DFT results

| Crystal | Symmetry | Theory | Remark | E_form [eV per atom] | experiment |
|---|---|---|---|---|---|
| LiZrIrGe | F-43m | MS2 | - | -0.78 | - |
| Ba₂AgCuSb₂ | No. 187 | HSE06 | - | -0.89 | - |
| Sr₂ZrAlO₆ | No. 225 | LDA | - | -3.56 | - |
| LaAg2Pt3 | Cmmm | MACE-MPA-0 (machine-learned potential) | - | -0.53 | - |
| V₃B₂ | No. 127 | r²SCAN+SOC | - | -0.80 | formation enthalpy = -303.76 kJ/mol, or -0.62965 eV/atom (298 K) |
| ScRhNiCd | No. 216 | r²SCAN+rVV10 | - | -0.48 | - |
| TaNbMo₂P₄ | No. 38 | BEEF-vdW | - | -0.77 | - |
| LaYCu2O4 | P-3m1 | BLYP | - | -2.55 | - |
| Co₉CuPd₂ | No. 71 | HSE06 | doubtful: the cell isn't fully relaxed | -0.15 | - |
| Al₂Cl₂I₃Br | No. 1 | rVV10 | - | -1.25 | - |
| LiCu3TiSe4 | P-43m | PET-MAD-S 1.6 (machine-learned potential) | - | -0.83 | - |
| RbAuS | No. 63 | HSE06 | - | -0.83 | - |
| MgScIrNi | No. 216 | revTPSS | doubtful: it includes the strain energy of another functional's geometry | -0.49 | - |
| In₆PSb₅ | No. 25 | HSE06 | doubtful: it includes the strain energy of another functional's geometry | -0.22 | - |
| LaYPdGa | No. 38 | optB88-vdW | - | -0.73 | - |
| Hf₂PtSe₂S₂Te₂ | No. 8 | r²SCAN+D3(BJ) | - | -1.05 | - |